According to harmonic transition-state theory on rev-vdW-DF2, the reaction MoCp(CO)2(NO)* → Mo(CO)2(NO)* + (Cp)* on Mo(110) precovered with 6.8 O per nm² (1.75 nm² cell) (remark: this method missed its lab check on clean surfaces' barriers; DFT didn't follow the whole path; the saddle is mainly another motion than the bond's breaking; may be too fast, as any rise to the separated fragments isn't counted) has a log10 of the reaction probability per collision from the gas (300 °C, if the layer doesn't block it) of 0.0.
At the r2SCAN level, an O atom (bonded to 3 In and 1 Zn; 3.35 Å from the defect) at an O vacancy (charge +2; the missing O was bonded to 2 In and 2 Zn; nearest metals In at 2.1 Å, Zn at 2.4 Å, In at 2.5 Å, Zn at 2.7 Å and Zn at 2.9 Å) in amorphous In-Ga-Zn oxide (In:Ga:Zn = 5:1:3) (remark: not checked against measurements; a learned potential made the glass; includes a lasting rearrangement of the glass; without the cell's charged background, about 0.2 eV higher per unit of positive charge; with the core hole its sign may differ) shows an initial-state O 1s binding-energy shift (relative to its element's mean in the defect-free film) of 0.30 eV and an initial-state O 1s binding-energy shift (relative to the same atom without the defect) of 0.01 eV.
At the TASK level, the oxygen vacancy with an added chlorine atom near the interface of Al2O3 deposited on cation-terminated In0.5Ga0.5As(001) (In0.5Ga0.5As side, 0.1 Å from interface 1, i.e. the upper (001) face of In0.5Ga0.5As with cation termination meeting Al2O3) (remark: one site in one model; a metastable level in HSE06; includes a wider rearrangement of the stack; its depth differs with its charge; the same calculation in HSE06 missed its lab check) shows a transition level above valence band of In0.5Ga0.5As (+1/0) of 0.70 eV.
According to r2SCAN molecular dynamics, one impact of a neutral 5 eV O atom on amorphous SiO2 with 1.4 free OH groups per nm² (at normal incidence, lateral offsets 0.34 Å from O (0.6 Å down from the top) and 1.46 Å from Si (1.2 Å down from the top), surface at 0 K, at F_max on the projectile) (remark: one trajectory, not a mean; a learned potential made the glass) has a force on the projectile of 14.3 eV/Å, a distance from the projectile to the nearest O atom of 1.24 Å and a depth of the projectile (below the host's highest atom, negative above it) of -0.36 Å.